First-principles data

Al3Cu2NiHfY2 [Amm2] | r2SCAN (remark: metallic, and in good metals electrons carry most of the heat) | Wiedemann–Franz electronic thermal conductivity at 300 K 15 W/m-K | bulk modulus divided by modulus of rigidity 2.13 | longitudinal wave velocity 5.09 km/s | shear-wave speed c_s 2.73 km/s | mean acoustic wave velocity 3.05 km/s | Debye temperature T_D 348 K | minimum lattice thermal conductivity 0.86 W/m-K
Bi2Al2Sc5 [Cmce] | r2SCAN | λ at the reflectance dip 570 nm | reflectance at the dip 39 %
Pd6In2As [P-62m] | r2SCAN | imaginary part of the interband dielectric function at 3 eV 9.4 | imaginary part of the interband dielectric function at 5 eV 6.1
MoNb3Ta4 [P4/mmm] | r2SCAN | bare intraband plasma frequency ħω_p 7.67 eV | smallest principal Drude plasma energy ħω_p 6.68 eV | lowest plasmon excitation energy 14.09 eV | plasmonic FOM (−Re ε/Im ε) at 633 nm 0.21 | solar energy absorption of an opaque layer 33 % | visible light transmittance of a 10 nm film 28 %